DFT results

crystal & space group & case & observed & theory & remark & result \\
\hline
Ag & Im$\bar{3}$m, no. 229 & - & Ag (phase not stated): density = 10.5 g/cm³ (293 K, cubic) & PBEsol & - & volumetric mass density 10.69 g cm⁻³; mean NN distance 2.792 Å; unit-cell parameter a 3.224 Å; mean distance d$_{avg}$ of the 8 nearest atoms from the Ag site 2.792 Å \\
Al$_{4}$V$_{3}$C$_{6}$ & R$\bar{3}$m, no. 166 & - & - & SevenNet-l3i5 (machine-learned potential) & - & elastic modulus C$_{44}$ 115.1 GPa; ν$_{H}$ 0.281; longitudinal wave speed c$_{L}$ in a polycrystal 8.895 km s⁻¹; transverse elastic wave velocity in the polycrystal 4.908 km s⁻¹; elastic-constant Debye temperature T$_{D}$ 751.8 K \\
Na$_{3}$VSSe$_{3}$ & R3m, no. 160 & - & - & PBEsol & without LO-TO splitting & maximum zone-center phonon frequency (no LO-TO splitting) 471 cm-1 \\
ZnAs2F12 & P-1 & at 6 GPa & - & r2SCAN+D3(BJ) & - & volume per atom 10.4 Å3/atom \\